Formula	Symmetry	Case	Method	Remark	Result
hexagonal PbMgLi2	P63/mmc, no. 194	neutral point defect V_Mg, 24-atom cell	PBE+D3	doubtful: the moment doesn't fit the electron count, so bands are partly filled on this k-mesh	total magnetic moment per cell 0.704 Bohr magnetons; maximum local spin moment 0.085 Bohr magnetons
trigonal ordered In0.75Ga0.25Te0.5Se0.5	P3m1, no. 156	neutral point defect V_Ga, 32-atom cell	r2SCAN meta-GGA	doubtful	total magnetic moment per cell 1 Bohr magnetons
alpha-Ga2O3	R-3c	N substituting for O, 4.17% N	AM05	-	total magnetic moment per cell 0.999 Bohr magnetons; maximum local spin moment 0.503 Bohr magnetons
cubic tungstic oxide	-	point defect N_O, 1 in 24	DFT (PBEsol)	-	total magnetic moment per cell 1 Bohr magnetons; maximum local spin moment 0.464 Bohr magnetons